At the LDA level, LiTaRuGe (F-43m) shows a cell volume per atom of 13.5 Å^3/atom.